trigonal LiCoScF6 (space group P312) by r²SCAN+U (remark: the magnetic order is undecided) → magnetic moment 0.3 μB/atom
monoclinic MnCrF5 (space group C2/c), transition: Curie by r²SCAN+U fit to orders → Curie-Weiss temperature from energy mapping 16 K; vs observed: MnCrF5 (phase not stated): Curie-Weiss temperature = -16 K (magnetic susceptibility)
tetragonal Li2MgSiO4 (space group I-4) by AFQMC on cohesion (against r²SCAN) → AFQMC correction to the cohesive energy 0.03 eV atom⁻¹
rhombohedral BaLaFe2O6 (space group R-3) by r2SCAN meta-GGA → ρ_calc 6.64 g/cm³, E_compound − E_competing phases 10 meV atom⁻¹, atomisation energy per atom 5.75 eV atom⁻¹, D(EF) 0.05 per eV per atom
CsLiCdS2 (space group P3m1) by r2SCAN meta-GGA → magnetic moment 0.0 μB/atom
Li3Mn2In3O8 (space group R3m), double counting: following, kelvin: 600 by PBEsol+DMFT at 600 K → magnetic-ion character at the poorer band edge in DMFT, set to 0 if gapless or if a wide band determines the gap 0.0 %
monoclinic Cs3CoO3(O3) (space group C2/m) by r²SCAN+U → calculated bandgap 1.1 eV
cubic Nd3Pt3Bi4 (space group I-43d) by r2SCAN meta-GGA (remark: 4f levels left out) → calculated bandgap 0.0 eV
orthorhombic TaNiIr2 (space group Cmcm) by r2SCAN meta-GGA → ρ_calc 18.42 g/cm³, E_compound − E_competing phases 33 meV atom⁻¹, atomisation energy per atom 7.30 eV atom⁻¹, D(EF) 0.51 per eV per atom
ZrNH (space group R-3m) by r2SCAN meta-GGA → mean atomic volume 11 Å³ per atom
RbPdF3 (space group Pm-3m), double counting: following, kelvin: 600 by PBEsol+DMFT at 600 K → magnetic-ion character at the poorer band edge in DMFT, set to 0 if gapless or if a wide band determines the gap 79 %
Heusler Cu2HfAl by r2SCAN meta-GGA → ρ_calc 9.45 g/cm³, E_compound − E_competing phases 14 meV atom⁻¹, atomisation energy per atom 4.79 eV atom⁻¹, D(EF) 0.28 per eV per atom